First-principles data

Q: What does PBEsol+D3(BJ) give for tetragonal AlAgCa₂Te₄ (space group I4̄2m)?
A: The mh* (harmonic average over directions) is 2.062 mₑ.

Task: estimate the r²SCAN result for monoclinic HgSnSrO₂Cl₂ (space group Cm).
Answer: mh* (harmonic average over directions) 1.854 mₑ, GH 16.39 GPa, E_VRH 42.99 GPa, Poisson's ratio νH in the Hill approximation 0.312 and aggregate compressional wave velocity VP 3.268 km/s

Task: estimate the GLLB-SC result for tetragonal Sn₂MgS₃ (space group I4/mmm).
Answer: mh* (harmonic average over directions) 0.202 mₑ

Q: What does PBEsol give for AgMgVSO3 (space group P1) (remark: doubtful)?
A: The mh* (harmonic average over directions) is 1.934 mₑ.

Q: What does revTPSS give for Ag3AuTeSe (space group R3) (remark: doubtful: the gap is so narrow that the bands may be inverted)?
A: The mh* (harmonic average over directions) is 0.940 mₑ.

Q: What does TASK give for orthorhombic PbGa₂MgN₄ (space group Pmm2) (remark: doubtful)?
A: The mh* (harmonic average over directions) is 1.263 mₑ.

Q: What does PBEsol+U give for rhombohedral NbAu₃SeTe₃ (space group R3m)?
A: The mh* (harmonic average over directions) is 0.291 mₑ.

Q: What does LDA give for Li2PbGeSe4 (space group I-42m)?
A: The mh* (harmonic average over directions) is 0.472 mₑ.

Q: What does LDA give for CaZn5O6 (space group P31m)?
A: The mh* (harmonic average over directions) is 0.907 mₑ.

Task: estimate the PBEsol result for monoclinic GePtO₄ (space group P2/m).
Answer: mh* (harmonic average over directions) 1.586 mₑ, GH 113.0 GPa, E_VRH 291.1 GPa, Poisson's ratio νH in the Hill approximation 0.288 and aggregate compressional wave velocity VP 6.468 km/s

Task: estimate the mTASK result for MgSn5Te6 (space group C2/m).
Answer: mh* (harmonic average over directions) 0.064 mₑ

Q: What does HSE12 give for tetragonal PbSnZnBeAs₄ (space group I4̄)?
A: The mh* (harmonic average over directions) is 0.119 mₑ.

Q: What does PBEsol give for orthorhombic MgLiFrTeSe (space group C222₁) (remark: doubtful)?
A: The mh* (harmonic average over directions) is 1.430 mₑ.

Task: estimate the r²SCAN result for rhombohedral strontium fluorotitanate (space group R3̄) (remark: doubtful).
Answer: mh* (harmonic average over directions) 6.479 mₑ

Q: What does AM05 give for orthorhombic Ti₂N₂O (space group Cmc2₁) (remark: doubtful)?
A: The mh* (harmonic average over directions) is 1.980 mₑ.

Q: What does r²SCAN give for tetragonal Cu₂PbO₂ (space group I4₁/amd) (remark: doubtful)?
A: The mh* (harmonic average over directions) is 0.996 mₑ.